Simulation summary

TlAlTe2 (P21/c) by r2SCAN+rVV10 -> cell volume per atom 32.4 Å3/atom
U3N2S (P-3m1) by DFT (r2SCAN) -> ΔHf -1.54 eV per atom
Ca2Zn2HfN4 (R-3m) by DFT (r2SCAN) -> cell volume per atom 12.6 Å3/atom
W2CCl2 (R-3m) by r2SCAN+rVV10 -> density 9.00 g cm⁻³, ΔE vs. competing phases 310 meV per atom, atomization energy per atom 5.77 eV per atom
SrBe2N2 (I4/mcm) by DFT (r2SCAN) -> density 3.75 g cm⁻³, ΔE vs. competing phases -122 meV per atom, atomization energy per atom 5.02 eV per atom
CuBe2AlSe4 (Pmn2_1) by hybrid DFT (HSE06) -> calculated band gap 3.32 eV
Ti2O3 (P-4m2) by DFT (PBE) -> net magnetic moment μ 0.00 μB per atom
CoNiP4 (P2_1/c) by DFT (r2SCAN) -> bulk modulus B0 158 GPa
Cs2CdBr4 (P21/m) by r2SCAN+rVV10 -> density 4.25 g cm⁻³, atomization energy per atom 2.90 eV per atom
cubic lead hafnium oxide (Pm-3m) by DFT (r2SCAN) -> electronic contribution to the dielectric constant from r2SCAN 6.01
Rb2CuFeCl6 (C2/m) by r2SCAN+U+rVV10 (remark: the magnetic order is undecided) -> largest site-resolved magnetic moment 3.57 Bohr magnetons, μ0M 0.00 T, energy of the lowest non-ferromagnetic order relative to the ferromagnetic state -8 meV per magnetic atom
zirconium pentatelluride (ZrTe5) (Cmcm) by r2SCAN+rVV10 -> net magnetic moment μ 0.00 μB per atom
titanium(IV) oxide (TiO2) (Pmmn) by r2SCAN+rVV10 -> bulk modulus B0 87 GPa; vs experiment: TiO2 (rutile, P42/mnm): bulk modulus = 216 GPa (isothermal)
Ag4Ta3SbO12 (R-3) by DFT (r2SCAN) -> ΔHf -1.95 eV per atom
aluminium antimonate (AlSbO4) (Pnc2) by DFT (PBE) -> cell volume per atom 10.4 Å3/atom
Ni5CuGa2Al2 (R-3m), spin polarization neglected by DFT (r2SCAN) -> calculated band gap 0.00 eV